Computed values

Calculations on a Pca2_1 Hf$_{0.5}$Zr$_{0.5}$O$_2$ (111) slab in vacuum (5 cation layers) (polar axis: c, ordering: alternate Hf/Zr planes, surface substitution: O → NH, count on each face: 4 per 45 Å² cell) with r2SCAN+rVV10 (remark: not checked against measurements) yield an average M–N_4c bond length on the positive polar face of 2.10 angstrom, a mean QTAIM charge of N with 4 nearest-neighbour cations at the polarisation's positive face of -1.66 e, an average cation–NH bond length for 3-fold coordinated NH on the positive polar surface of 2.29 angstrom, a mean Bader charge on NH bonded to 3 cations at the positive polar face of -1.26 e, an average cation–NH$_2$ bond length for 2-fold coordinated NH$_2$ on the positive polar surface of 2.39 angstrom and a mean Bader charge on NH$_2$ bonded to 2 cations at the positive polar face of -0.69 e.
With r2SCAN+rVV10, we obtain for a (0001) slab in vacuum with 7 cation layers cleaved from bulk wurtzite AlN (space group P6_3mc) (adsorbate-free) (remark: not checked against measurements; it may have no barrier to the lower form; only metastable) an average M–N_4c bond length on the positive polar face of 1.89 angstrom and a mean QTAIM charge of N with 4 nearest-neighbour cations at the polarisation's positive face of -2.55 e.
Calculations on a free-standing (-111) film of 5 cation layers cut from monoclinic (P21/c) ZrO2 (with 1 × (3 O replaced by 2 N) on each face per 44 Å² cell) with r2SCAN+rVV10 (remark: not checked against measurements) yield an average metal–nitrogen bond distance for surface N bonded to 4 cations of 2.14 angstrom, a ⟨q$_{Bader}$⟩ of surface N_4c of -1.67 e, an average metal–oxygen bond distance for surface O bonded to 3 cations of 2.18 angstrom and a ⟨q$_{Bader}$⟩ of surface O_3c of -1.35 e.
With r2SCAN+rVV10, we obtain for a (-201)-oriented freestanding β-Ga$_2$O$_3$ (C2/m) film 6 cation layers thick (indexed on a 12.2 × 3.0 × 5.8 Å cell, 2×1 cell, with 1 × (3 O replaced by 2 N) on each face per 45 Å² cell) (remark: not checked against measurements) an average metal–nitrogen bond distance for surface N bonded to 4 cations of 1.94 angstrom, a ⟨q$_{Bader}$⟩ of surface N_4c of -1.56 e, an average metal–oxygen bond distance for surface O bonded to 2 cations of 1.78 angstrom, a ⟨q$_{Bader}$⟩ of surface O_2c of -1.22 e, an average metal–oxygen bond distance for surface O bonded to 3 cations of 1.93 angstrom and a ⟨q$_{Bader}$⟩ of surface O_3c of -1.26 e.
With r2SCAN+rVV10, we obtain for a free-standing (111) film of 5 cation layers cut from monoclinic (P21/c) HfO2 (with 4 × (O replaced by NH) on each face per 49 Å² cell) (remark: not checked against measurements) an average metal–nitrogen bond distance for surface N bonded to 4 cations of 2.13 angstrom, a ⟨q$_{Bader}$⟩ of surface N_4c of -1.70 e, a mean surface M–(μ_3-NH) distance of 2.26 angstrom, an average Bader charge of surface NH bonded to 3 cations of -1.26 e, a mean surface M–(μ_2-NH$_2$) distance of 2.31 angstrom and an average Bader charge of surface NH$_2$ bonded to 2 cations of -0.66 e.
With r2SCAN+rVV10, we obtain for a free-standing (0001) film of 4 cation layers cut from wurtzite (P63mc) GaN (2×2 cell, with 3 × (OH⁻ added on the positive face and H⁺ added on the negative face) per 35 Å² cell) (remark: not checked against measurements) an average M–N_4c bond length on the positive polar face of 1.97 angstrom, a mean QTAIM charge of N with 4 nearest-neighbour cations at the polarisation's positive face of -1.59 e, an average cation–NH bond length for 3-fold coordinated NH on the positive polar surface of 2.05 angstrom, a mean Bader charge on NH bonded to 3 cations at the positive polar face of -1.05 e, an average cation–NH$_2$ bond length for 2-fold coordinated NH$_2$ on the positive polar surface of 2.06 angstrom and a mean Bader charge on NH$_2$ bonded to 2 cations at the positive polar face of -0.54 e.